hydroxylated monoclinic HfO2(-111), with 2.3 terminal OH and 2.3 bridging OH per nm², reaction O-H* + MoOCl4 → O-MoOCl3* + HCl (first ligand exchange), 1.31 nm² cell by RPBE//r²SCAN+rVV10 (remark: not checked against measurements) => adsorption energy before reaction (negative if bound) 0.01 eV, reaction energy (from the separated reactants to the separated products) -0.11 eV, reaction energy (from the separated reactants to the separated products, at the best site found) -0.08 eV, reaction energy (from the separated reactants to the adsorbed products, before desorption) 0.04 eV, desorption energy of the gaseous product -0.15 eV
gaseous RuCpH, name: (cyclopentadienyl)hydridoruthenium by ωB97M-V without VV10//ωB97X-D3(BJ) (remark: not checked against measurements) => mean static electronic polarizability 12.9 Å³
WSi2 (I4/mmm), Si vacancy at the stacking fault on (110), with a shift of 1/4[1-11] by PBEsol on r²SCAN geometries (remark: not checked against measurements) => segregation energy (on the site nearest the fault plane, negative if bound) -0.722 eV
gaseous Si(NMe2)3⁺, singlet, cation of: tris(dimethylamido)silicon by ωB97X-D3(BJ) => zero-point energy 6.909 eV
amorphous SiO2 with 4.1 OH per nm², reaction W(CO)6 → W(CO)5* + CO at a full inhibitor layer of (dimethylamino)trimethylsilane (bound by SiMe3(NMe2) + H* → SiC3H9* + C2H7N; 2.8 per nm²), less one molecule per cell,, 1.45 nm² cell, gas at 10 Pa by transition-state theory on optB88-vdW//r²SCAN+rVV10 (remark: not checked against measurements; one patch of a glass that a learned potential made; the slab has a lower form; with estimated vibrations) => Arrhenius activation energy of the reaction from the adsorbed state (250 °C) 1.59 eV, log10 of the rate constant of the reaction from the adsorbed state in s⁻¹ (250 °C) -3.2, log10 of the reverse rate constant in s⁻¹ (250 °C) 8.3, Arrhenius activation energy of desorption of the gaseous product (250 °C) 0.13 eV, log10 of the rate constant of desorption of the gaseous product in s⁻¹ (250 °C) 12.4, log10 of the reaction probability per collision (250 °C) -13.1
gaseous TaI4⁺, cation of: tantalum tetraiodide by ωB97M-V//ωB97X-D3(BJ) => ground-state spin multiplicity 1
a-InGaZnO (In:Ga:Zn = 2:1:1) with one O atom replaced by N, O site originally coordinated by Zn (1.94 Å) and three In (2.12, 2.14, 2.19 Å), E_F at the CBM, referenced to ½N2 and ½O2 by r2SCAN (remark: a learned potential made the glass; not checked against measurements, and a related check on crystals missed; a single hole may be bound too weakly; one site in one model) => formation energy (charge 0) 4.95 eV
OH-terminated amorphous TiO2 (4.1 OH nm⁻²), reaction [C2H5O]* + MoO2Cl2 → Cl* + [C2H5O]MoO2Cl at a full inhibitor layer of ethanol (bound by EtOH + OH* → C2H5O* + H2O; 4.1 per nm²), 1.46 nm² surface unit cell, gas-phase pressure of 10 Pa by transition-state theory on HSE06-D3(BJ)//r²SCAN+rVV10 (remark: not checked against measurements; no saddle was found; one patch of a glass that a learned potential made; the products lie above the transition state; with estimated vibrations) => log10 of the reaction probability per collision (400 °C) 0.0